Computed values

[r²SCAN] Lu6Ta3C8 [P-31m]: volume = 13.9 Å³ per atom
[r²SCAN] Ta-W-Au compound Ta2WAu [No. 225]: volume = 17.2 Å³ per atom
[r²SCAN+rVV10] CsScHf3Te2S6 [P-3m1]: volume = 30.8 Å³ per atom
[r²SCAN] potassium palladium sulfide (K2PdS) [No. 63]: volume = 24.7 Å³ per atom
[r²SCAN+U] MnTiO4 [P4/m]: volume = 12.1 Å³ per atom
[r²SCAN] thorium diboride (ThB2) [No. 191]: volume = 13.6 Å³ per atom
[r²SCAN] Nb-Re-Os compound Nb3ReOs [No. 166]: volume = 16.4 Å³ per atom
[HSE06] potassium palladium gallium selenide (KPd2GaSe4) [No. 129]: volume = 23.6 Å³ per atom
[r²SCAN+rVV10] hafnium nitride (Hf11N12) [No. 166]: volume = 11.7 Å³ per atom
[HSE06] Ca4Sr4Ba4H5F19 [No. 5]: volume = 14.9 Å³ per atom
[r²SCAN] hafnium indium nitride (Hf3In2N2) [No. 166]: volume = 16.4 Å³ per atom
[r²SCAN] zirconium niobium carbide (ZrNbC2) [No. 166]: volume = 12.1 Å³ per atom